the reaction SiHCl2* → SiHCl* + Cl* on Mo(110) | harmonic transition-state theory on optB88-vdW//rev-vdW-DF2 (remark: the same calculation in rev-vdW-DF2 missed its lab check on barriers; the saddle is mainly another motion than the bond's breaking) | log10 of the forward rate constant in s⁻¹ at 200 °C: 12.3 | log10 of the forward rate constant in s⁻¹ at 300 °C: 12.3 | log10 of the forward rate constant in s⁻¹ at 400 °C: 12.3 | log10 of the reverse rate coefficient in s⁻¹ per surface site at 300 °C, for unit coverages of the reacting species: 2.9
*CH$_{2}$C(C)CH + *O → *CH$_{2}$C(C)C + *OH on Ru(10$\bar{1}$5) | harmonic transition-state theory on RPBE//rev-vdW-DF2 | lg(k$_{f}$/s⁻¹) at 200 °C, site-normalised, unit coverages: -3.9 | lg(k$_{f}$/s⁻¹) at 300 °C, site-normalised, unit coverages: -0.9 | lg(k$_{f}$/s⁻¹) at 400 °C, site-normalised, unit coverages: 1.3 | log10 of the reverse rate coefficient in s⁻¹ per surface site at 300 °C, for unit coverages of the reacting species: 1.4